[r²SCAN] wurtzite gallium nitride (P6₃mc), Mg–B defect pair (MgGa–BGa), charge -1: Bader atomic charge at a single N site (distance to defect centre: 3.5 Å) = -1.72 e, Ga Bader charge (mean of 2 atoms, 3.6 Å from defect centre) = 1.61 e, Ga Bader charge (mean of 3 atoms, 4.1 Å from defect centre) = 1.60 e, Ga Bader charge (mean of 2 atoms, 4.2 Å from defect centre) = 1.61 e